PBEsol predicts that the (001) face of Hg1 Pd1 [P2_13] (10.4 Å film) has a density of states within about 0.2 eV of the Fermi energy of 0.344 states/eV per atom. r2SCAN+rVV10 gives a N substitutional on O (next to 2 Al and 1 As) in Al1 As1 O4 [Cmmm] (1 in 32) a net spin magnetic moment per cell of 1 μB and a largest atomic spin magnetic moment of 0.666 μB. HSE06 predicts that C1 Mg2 [P-3m1] has a ΔE_f of 0.57 eV per atom. r2SCAN gives a neutral Zr-on-In antisite in Au3 In1 Zr4 [P4/mmm] (32-atom cell) an average outward relaxation of the first-neighbor shell around the defect of 0.005 Å and a largest displacement of a host atom of 0.035 Å. r2SCAN predicts that In10Sn4Bi [I4/m] has a unit cell dimension a of 10.80 Å and a lattice constant c of 7.947 Å. HSE06 predicts that a neutral Se-on-S antisite in S2 Se1 Te1 Zn4 [Pmm2] (32-atom cell) has a calculated largest energy gap near the Fermi level of 2.009 eV and a calculated occupied-unoccupied gap of 2.009 eV. r2SCAN gives the (111) face of L12 TiAl3 (4.6 Å film) a work function of 4.40 eV. HSE06 predicts that the (100) surface of YMn2Si2 [I4/mmm] (3.8 Å film) has a calculated bandgap of 0.00 eV. PBEsol predicts that a P substitutional on Te in alpha-TeO2 [P4_12_12] (1 in 8) has a net spin magnetic moment per cell of 1 μB and a largest atomic spin magnetic moment of 0.068 μB. HSE12s predicts that Ag5 Al1 [P4/mmm] has a density of states within about 0.4 eV of the Fermi energy of 0.245 states/eV per atom. HSE06 predicts that an Ag substitutional on Rh in Hf1 Ir1 Rh1 Sc1 [F-43m] (1 in 8) has a density of states within about 0.4 eV of the Fermi energy of 0.460 states/eV per atom. r2SCAN predicts that a neutral Sr vacancy in SrCa2PbTe4 [P2/m] (32-atom cell) has an average outward relaxation of the first-neighbor shell around the defect of 0.018 Å and a largest displacement of a host atom of 0.129 Å. HSE06 predicts that the (010) face of As3 Sn1 Zn2 [Cc] (18.3 Å film) has a calculated bandgap of 0.00 eV. r2SCAN predicts that LiNbO3-type MgSnO3 has a volume of 11.1 Å^3/atom. GFN1-xTB (tight binding) predicts that Ga4InAsP4 [C2] has a volume of 23.2 Å^3/atom. PBEsol predicts that a neutral Ti-on-W antisite (next to 8 W) in Ti1 W3 [Fm-3m] (32-atom cell, W-rich) has an E_form of 0.93 eV.